Relaxed structures from a DFT study of Cu on Ga's site at the As core of the perfect 60° dislocation in GaAs (F-43m)

They can include metastable forms and reference structures, such as a clean host or a free molecule. Learned potentials proposed many of the starting structures, and made any amorphous part.

The defect in the dipole's cell (As288CuGa287, charge +1, net moment 1 μB), relaxed in r2SCAN:
576
Lattice="18.9511 -19.7375 -0.8986 22.6495 19.7375 0.508 0 0 16.0337" pbc="T T T"
As 24.812 -0.426 -0.204
As 23.007 -3.699 0.033
Ga 18.332 -2.87 0.022
Ga 25.315 -2.863 0.033
As 16.094 -3.743 0.109
As 20.664 -16.86 0.192
Ga 23.047 -16.035 0.178
As 23.196 -13.563 0.233
As 25.605 -10.267 0.245
Ga 20.926 -9.446 0.227
As 20.868 -6.984 0.174
As 27.955 -6.911 0.225
Ga 16.261 -6.188 0.228
Ga 23.175 -6.163 0.157
As 30.336 -3.428 0.201
Ga 16.13 -16.04 0.254
As 16.281 -13.586 0.313
Ga 25.555 -12.759 0.261
Ga 18.582 -12.738 0.259
As 18.623 -10.28 0.265
Ga 27.95 -9.429 0.292
Ga 30.299 -5.984 0.286
Ga 14.068 -9.486 0.368
As 14.008 -7.062 0.367
Ga 11.652 -3.031 0.397
As 11.145 -0.668 0.397
As 11.781 -10.286 0.481
Ga 32.881 -2.737 0.495
Ga 9.461 -6.357 0.578
As 40.462 -0.437 0.638
As 7.157 -7.047 0.698
As 9.464 -3.967 0.691
As 33.51 -0.318 0.73
Ga 35.922 0.44 0.683
Ga 5.182 -2.851 0.839
As 36.469 2.862 0.824
Ga 34.443 7.042 0.941
As 5.752 -0.441 1.035
Ga 1.246 0.437 1.001
Ga 8.183 0.355 1.05
Ga 32.14 3.966 0.997
As 32.131 6.356 1.045
As 29.904 3.106 1.137
Ga 29.811 10.279 1.143
As 8.834 2.77 1.15
Ga 27.561 7.073 1.232
As 27.521 9.495 1.244
Ga 11.35 3.471 1.308
As 11.317 6.019 1.281
As 13.658 9.457 1.292
Ga 22.975 10.285 1.345
Ga 25.334 13.592 1.32
Ga 25.442 3.745 1.419
As 18.405 6.161 1.425
As 25.311 6.19 1.353
Ga 13.651 6.938 1.35
Ga 20.712 6.989 1.412
As 20.67 9.449 1.378
Ga 16.004 10.28 1.358
As 23.031 12.741 1.368
As 16.068 12.767 1.358
Ga 18.43 13.561 1.391
As 18.635 16.024 1.447
As 25.515 16.043 1.393
Ga 21.015 16.867 1.441
As 16.251 2.848 1.501
As 23.205 2.865 1.52
Ga 18.554 3.698 1.518
As 14.445 -0.52 1.658
Ga 16.678 0.404 1.727
As 21.348 -0.433 1.791
As 28.267 -0.354 1.791
Ga 23.609 0.426 1.76
As 19.512 -3.708 2.047
Ga 21.789 -2.874 2.01
As 26.598 -3.65 2.081
Ga 14.93 -2.92 2.098
Ga 28.947 -2.766 2.134
Ga 30.27 0.901 2.069
As 17.211 -16.885 2.244
Ga 19.547 -16.024 2.203
Ga 22.041 -12.733 2.235
As 22.091 -10.265 2.233
Ga 24.419 -9.445 2.236
As 17.415 -7.006 2.233
As 24.383 -6.969 2.177
Ga 19.694 -6.165 2.171
Ga 26.712 -6.129 2.203
As 19.713 -13.564 2.255
Ga 15.186 -12.74 2.329
As 29.117 -10.311 2.316
Ga 17.483 -9.456 2.274
As 31.476 -6.88 2.32
As 15.204 -10.307 2.352
Ga 12.87 -6.286 2.39
As 12.755 -3.874 2.372
Ga 10.634 -9.528 2.507
Ga 33.856 -6.119 2.458
As 34.022 -3.635 2.504
As 10.606 -7.125 2.553
Ga 36.463 -2.862 2.559
Ga 6.068 -6.212 2.728
Ga 8.455 -3.093 2.744
As 36.989 -0.433 2.672
Ga 39.377 0.418 2.652
As 6.157 -3.779 2.823
Ga 32.577 0.727 2.776
Ga 35.468 3.78 2.845
As 35.544 6.201 2.918
As 2.285 -0.416 3.019
Ga 4.66 0.442 3.025
As 33.176 3.082 2.968
As 9.06 -0.732 3.091
As 5.21 2.868 3.097
Ga 7.651 3.631 3.141
Ga 30.995 7.108 3.073
As 30.961 9.51 3.124
Ga 28.76 3.898 3.16
As 7.758 6.121 3.178
As 28.716 6.306 3.218
Ga 10.135 6.897 3.26
As 24.109 9.455 3.342
Ga 12.486 10.326 3.275
Ga 26.39 10.302 3.265
As 26.422 12.739 3.308
As 12.661 2.717 3.363
As 26.594 2.913 3.428
As 14.874 6.13 3.379
As 21.878 6.161 3.421
Ga 17.204 6.972 3.415
Ga 24.157 7.007 3.362
As 17.177 9.448 3.371
Ga 19.507 10.266 3.382
As 19.572 12.731 3.394
Ga 21.901 13.565 3.381
As 22.101 16.023 3.442
Ga 24.434 16.89 3.408
Ga 13.142 0.263 3.547
As 19.757 2.863 3.547
Ga 14.983 3.648 3.461
Ga 22.034 3.706 3.509
Ga 27.036 0.498 3.743
As 17.869 -0.438 3.785
As 24.813 -0.429 3.804
Ga 20.139 0.418 3.759
As 23.007 -3.703 4.043
Ga 18.332 -2.873 4.032
Ga 25.315 -2.866 4.043
As 16.094 -3.741 4.118
As 20.648 -16.857 4.206
Ga 23.022 -16.017 4.199
As 23.188 -13.551 4.244
Ga 20.925 -9.451 4.236
As 20.867 -6.988 4.184
As 27.955 -6.913 4.231
Ga 16.263 -6.19 4.239
Ga 23.175 -6.167 4.166
As 30.337 -3.43 4.208
Ga 16.132 -16.04 4.263
As 16.279 -13.585 4.323
Ga 25.548 -12.753 4.269
Ga 18.582 -12.741 4.267
As 18.621 -10.283 4.274
As 25.603 -10.265 4.252
Ga 27.95 -9.432 4.297
Ga 30.299 -5.986 4.293
Ga 14.076 -9.511 4.371
As 14.021 -7.092 4.365
Ga 11.643 -3.056 4.385
As 11.125 -0.688 4.435
As 11.791 -10.317 4.476
Ga 32.884 -2.736 4.501
Ga 9.464 -6.401 4.587
As 7.152 -7.067 4.704
As 9.467 -4.015 4.693
As 40.438 -0.437 4.655
As 33.515 -0.317 4.736
Ga 35.929 0.443 4.688
Ga 5.152 -2.864 4.844
As 36.468 2.867 4.832
Ga 34.448 7.018 4.942
Ga 8.091 0.336 5.028
Ga 1.206 0.445 5.029
Ga 32.139 3.96 5.004
As 5.684 -0.443 5.052
As 29.903 3.099 5.144
As 32.131 6.347 5.052
As 8.803 2.739 5.165
Ga 27.558 7.065 5.24
Ga 29.808 10.262 5.152
Ga 11.327 3.447 5.31
As 11.309 6 5.294
As 13.653 9.447 5.301
As 27.516 9.485 5.252
Ga 25.324 13.583 5.328
Ga 25.441 3.74 5.427
As 18.397 6.152 5.433
As 25.308 6.184 5.361
Ga 13.646 6.926 5.359
Ga 20.705 6.981 5.42
As 20.663 9.442 5.386
Ga 16 10.273 5.367
Ga 22.968 10.278 5.353
As 23.021 12.735 5.376
As 16.063 12.761 5.367
Ga 18.425 13.557 5.402
As 25.491 16.036 5.402
As 16.237 2.837 5.511
As 23.204 2.86 5.527
Ga 18.546 3.687 5.527
As 18.627 16.021 5.459
Ga 21.002 16.864 5.459
As 14.363 -0.528 5.72
Ga 16.63 0.389 5.748
As 21.348 -0.437 5.797
As 28.268 -0.357 5.798
Ga 23.609 0.423 5.766
Ga 21.787 -2.878 6.02
As 19.508 -3.711 6.059
As 26.6 -3.653 6.089
Ga 14.94 -2.922 6.113
Ga 28.948 -2.768 6.141
Ga 30.272 0.895 6.073
Ga 19.542 -16.021 6.222
As 22.091 -10.266 6.244
Ga 24.42 -9.449 6.247
As 17.412 -7.008 6.244
As 24.384 -6.972 6.185
Ga 19.692 -6.168 6.181
Ga 26.712 -6.132 6.21
As 17.208 -16.883 6.257
As 19.711 -13.562 6.267
Ga 15.184 -12.738 6.343
Ga 22.039 -12.733 6.252
As 29.115 -10.312 6.323
Ga 17.48 -9.459 6.284
As 31.475 -6.882 6.328
As 12.783 -3.928 6.329
As 15.199 -10.303 6.373
Ga 12.88 -6.338 6.384
Ga 10.644 -9.586 6.502
As 10.626 -7.197 6.534
Ga 33.855 -6.119 6.467
As 34.019 -3.635 6.513
Ga 36.458 -2.861 6.571
Ga 6.055 -6.242 6.731
Ga 8.409 -3.174 6.72
As 36.982 -0.432 6.685
Ga 39.366 0.42 6.672
As 6.114 -3.81 6.824
Ga 32.58 0.726 6.782
Ga 35.468 3.783 6.858
As 35.541 6.205 6.935
As 2.265 -0.412 7.036
Ga 4.629 0.456 7.05
As 33.175 3.082 6.978
As 8.849 -0.774 7.093
As 5.192 2.877 7.109
Ga 30.992 7.094 7.08
As 30.96 9.493 7.131
Ga 7.627 3.64 7.15
Ga 28.759 3.89 7.168
As 7.752 6.126 7.183
As 28.713 6.296 7.226
Ga 10.13 6.897 7.269
As 24.103 9.449 7.349
Ga 12.485 10.325 7.284
Ga 26.383 10.29 7.271
As 26.409 12.725 7.316
As 12.635 2.729 7.402
As 26.592 2.909 7.436
As 14.868 6.123 7.391
As 21.876 6.157 7.428
Ga 17.202 6.966 7.425
Ga 24.155 7.001 7.369
As 17.175 9.443 7.381
Ga 19.506 10.263 7.391
As 19.571 12.729 7.404
Ga 21.9 13.564 7.393
Ga 24.433 16.889 7.427
Ga 14.99 3.64 7.48
Ga 22.034 3.703 7.516
As 22.099 16.022 7.455
As 19.758 2.859 7.554
Ga 13.189 0.329 7.698
Ga 27.037 0.495 7.75
As 17.87 -0.441 7.785
As 24.815 -0.432 7.81
Ga 20.14 0.414 7.761
Ga 18.329 -2.875 8.045
Ga 25.316 -2.868 8.05
As 16.088 -3.746 8.133
As 23.008 -3.705 8.051
As 20.65 -16.856 8.222
Ga 23.029 -16.024 8.235
Ga 20.925 -9.45 8.246
As 20.868 -6.988 8.192
As 27.955 -6.913 8.239
Ga 16.258 -6.195 8.249
Ga 23.176 -6.168 8.174
As 30.336 -3.43 8.216
As 11.014 -0.893 8.236
Ga 16.129 -16.04 8.275
As 16.279 -13.585 8.334
As 23.19 -13.556 8.26
Ga 25.551 -12.762 8.289
Ga 18.581 -12.74 8.28
As 18.621 -10.282 8.284
As 25.605 -10.269 8.263
Ga 27.95 -9.431 8.307
Ga 30.299 -5.985 8.301
Ga 11.642 -3.262 8.345
Ga 14.067 -9.496 8.393
As 14.006 -7.071 8.399
As 11.783 -10.302 8.509
Ga 32.881 -2.736 8.511
Ga 9.468 -6.537 8.562
As 9.462 -4.174 8.603
As 7.138 -7.101 8.706
As 40.438 -0.435 8.67
As 33.51 -0.317 8.746
Ga 35.923 0.443 8.701
As 36.467 2.866 8.843
Ga 5.168 -2.866 8.861
Ga 32.14 3.962 9.015
Ga 34.445 7.029 8.964
As 5.645 -0.424 9.079
Ga 1.209 0.446 9.057
Ga 7.989 0.421 9.079
As 32.131 6.35 9.064
As 8.782 2.781 9.18
As 29.903 3.103 9.155
Ga 27.554 7.054 9.248
Ga 29.796 10.235 9.158
As 11.303 6.021 9.309
As 13.654 9.452 9.31
As 27.506 9.471 9.259
Ga 25.33 13.588 9.339
Ga 11.339 3.482 9.366
Ga 25.44 3.736 9.435
As 18.403 6.156 9.442
As 25.304 6.179 9.369
Ga 13.649 6.932 9.374
Ga 20.711 6.985 9.428
As 20.668 9.445 9.395
Ga 16.001 10.276 9.376
Ga 22.973 10.281 9.362
As 23.027 12.738 9.387
As 16.064 12.764 9.375
Ga 18.426 13.559 9.412
As 25.503 16.042 9.418
As 16.25 2.845 9.525
As 23.204 2.858 9.535
Ga 18.557 3.693 9.535
As 18.627 16.023 9.469
Ga 21.003 16.866 9.472
Ga 16.655 0.4 9.748
As 14.392 -0.519 9.752
As 21.353 -0.438 9.798
As 28.268 -0.356 9.807
Ga 23.612 0.421 9.771
Ga 21.789 -2.878 10.026
As 19.511 -3.713 10.066
As 26.6 -3.651 10.097
Ga 14.911 -2.938 10.115
Ga 30.27 0.899 10.085
Ga 19.542 -16.021 10.237
As 24.385 -6.97 10.194
Ga 19.693 -6.169 10.188
Ga 26.713 -6.13 10.219
Ga 28.948 -2.767 10.15
As 17.207 -16.883 10.267
As 19.712 -13.561 10.277
Ga 22.041 -12.73 10.265
As 22.091 -10.264 10.253
As 29.116 -10.3 10.332
Ga 17.481 -9.459 10.293
Ga 24.421 -9.446 10.256
As 17.414 -7.009 10.252
As 31.476 -6.877 10.336
Ga 15.184 -12.737 10.352
As 15.2 -10.303 10.382
Ga 12.857 -6.284 10.419
As 12.725 -3.861 10.412
As 9.666 -0.889 10.359
Ga 10.637 -9.544 10.541
Ga 33.856 -6.116 10.475
As 34.019 -3.633 10.522
As 10.603 -7.144 10.589
Ga 8.59 -3.162 10.61
Ga 36.459 -2.86 10.581
Ga 6.097 -6.186 10.73
As 36.981 -0.431 10.695
Ga 39.365 0.421 10.686
As 6.241 -3.743 10.807
Ga 32.577 0.727 10.794
Ga 35.467 3.783 10.868
As 35.542 6.205 10.948
As 33.175 3.082 10.989
As 2.283 -0.412 11.056
Ga 4.663 0.436 11.13
As 5.216 2.867 11.136
Ga 30.995 7.103 11.093
As 30.96 9.505 11.144
Ga 7.665 3.621 11.231
Ga 28.76 3.896 11.178
As 7.761 6.122 11.204
As 28.715 6.303 11.236
Ga 10.132 6.914 11.293
Ga 12.487 10.332 11.293
Ga 26.4 10.312 11.279
As 26.446 12.753 11.318
As 12.668 2.751 11.414
As 26.594 2.913 11.446
As 14.881 6.142 11.401
As 21.883 6.166 11.437
Ga 17.211 6.979 11.433
Ga 24.162 7.012 11.378
As 17.182 9.454 11.389
As 24.118 9.463 11.358
Ga 19.512 10.27 11.4
As 19.576 12.734 11.412
Ga 21.905 13.568 11.402
Ga 24.44 16.895 11.443
Ga 14.996 3.662 11.486
Ga 22.04 3.71 11.524
As 22.106 16.025 11.465
As 19.764 2.865 11.564
Ga 13.137 0.304 11.681
As 17.889 -0.436 11.785
As 24.815 -0.43 11.819
Ga 20.154 0.419 11.762
Ga 27.038 0.498 11.759
Ga 18.326 -2.873 12.045
As 16.085 -3.745 12.132
As 23.009 -3.703 12.059
Ga 25.317 -2.866 12.058
As 20.655 -16.857 12.23
Ga 23.035 -16.021 12.239
As 20.869 -6.987 12.2
As 27.956 -6.908 12.249
Ga 23.176 -6.166 12.182
As 30.336 -3.427 12.225
Ga 16.129 -16.038 12.284
As 16.279 -13.584 12.342
As 23.194 -13.552 12.268
Ga 25.556 -12.752 12.296
Ga 18.581 -12.739 12.288
As 18.622 -10.281 12.292
As 25.606 -10.262 12.272
Ga 20.926 -9.449 12.255
Ga 27.951 -9.425 12.317
Ga 16.259 -6.192 12.254
Ga 30.299 -5.983 12.31
Ga 14.068 -9.491 12.398
As 14.007 -7.067 12.401
Ga 11.626 -3.002 12.443
As 10.994 -0.63 12.359
As 11.785 -10.299 12.522
Ga 32.881 -2.736 12.52
Ga 9.456 -6.342 12.602
As 7.156 -7.043 12.72
As 9.445 -3.941 12.704
As 40.442 -0.435 12.68
Ga 35.922 0.443 12.71
Ga 5.22 -2.82 12.839
As 33.509 -0.317 12.756
As 36.467 2.866 12.853
As 5.927 -0.465 12.999
Ga 32.139 3.963 13.025
Ga 34.445 7.032 12.974
Ga 1.216 0.441 13.068
As 32.131 6.352 13.074
Cu 8.127 0.471 13.235
As 8.895 2.708 13.187
As 29.903 3.105 13.165
Ga 29.813 10.282 13.167
Ga 11.322 3.512 13.35
As 11.328 6.046 13.314
Ga 27.562 7.075 13.257
As 13.663 9.467 13.318
As 27.523 9.497 13.269
Ga 25.347 13.595 13.34
Ga 25.444 3.746 13.444
As 25.313 6.191 13.378
Ga 13.658 6.953 13.381
Ga 20.715 6.992 13.437
As 20.674 9.452 13.403
Ga 16.007 10.286 13.385
Ga 22.979 10.288 13.369
As 23.041 12.744 13.391
As 16.069 12.771 13.384
Ga 18.43 13.563 13.42
As 25.553 16.044 13.406
As 16.257 2.856 13.53
As 23.208 2.865 13.544
Ga 18.56 3.703 13.544
As 18.408 6.165 13.451
As 18.631 16.025 13.477
Ga 21.007 16.867 13.48
As 14.458 -0.51 13.7
Ga 16.689 0.414 13.749
As 21.354 -0.432 13.808
As 28.267 -0.354 13.817
Ga 23.614 0.427 13.78
Ga 21.787 -2.874 14.032
As 19.509 -3.709 14.07
As 26.599 -3.649 14.107
Ga 14.93 -2.92 14.124
Ga 30.269 0.901 14.095
Ga 19.544 -16.02 14.238
As 24.385 -6.968 14.203
Ga 19.693 -6.165 14.195
Ga 26.713 -6.129 14.229
Ga 28.947 -2.766 14.16
As 17.209 -16.884 14.273
As 19.713 -13.56 14.284
Ga 22.042 -12.729 14.269
As 22.092 -10.262 14.262
As 29.119 -10.298 14.342
Ga 17.481 -9.456 14.3
Ga 24.421 -9.444 14.265
As 17.414 -7.007 14.258
As 31.477 -6.875 14.346
Ga 15.184 -12.735 14.359
As 15.2 -10.299 14.387
Ga 12.863 -6.268 14.414
As 12.749 -3.851 14.404
Ga 10.632 -9.512 14.536
Ga 33.857 -6.115 14.484
As 34.019 -3.633 14.53
As 10.6 -7.105 14.58
Ga 36.458 -2.861 14.587
Ga 6.079 -6.192 14.75
As 36.981 -0.433 14.702
Ga 39.364 0.42 14.69
As 6.179 -3.755 14.84
Ga 8.465 -3.016 14.764
Ga 32.576 0.727 14.803
Ga 35.467 3.783 14.877
As 2.353 -0.417 15.029
Ga 4.779 0.404 14.992
As 33.175 3.083 14.997
As 35.543 6.205 14.955
As 9.111 -0.655 15.072
As 5.249 2.855 15.113
Ga 7.699 3.631 15.13
Ga 30.995 7.115 15.099
Ga 28.761 3.902 15.186
As 7.768 6.127 15.203
As 28.717 6.311 15.244
As 30.961 9.519 15.15
Ga 10.138 6.916 15.289
Ga 12.488 10.335 15.301
Ga 26.397 10.312 15.29
As 26.433 12.75 15.332
As 12.671 2.739 15.385
As 14.883 6.141 15.406
As 21.883 6.167 15.446
Ga 17.21 6.98 15.441
Ga 24.162 7.013 15.387
As 17.184 9.456 15.397
As 24.116 9.462 15.366
Ga 19.514 10.272 15.407
As 19.581 12.737 15.418
Ga 21.913 13.571 15.405
Ga 24.471 16.897 15.424
As 26.595 2.917 15.454
Ga 14.99 3.658 15.49
Ga 22.039 3.712 15.533
As 22.127 16.028 15.463
Ga 13.171 0.287 15.59
As 19.764 2.867 15.573
As 17.895 -0.432 15.798
Ga 20.157 0.422 15.776
Ga 27.036 0.501 15.768
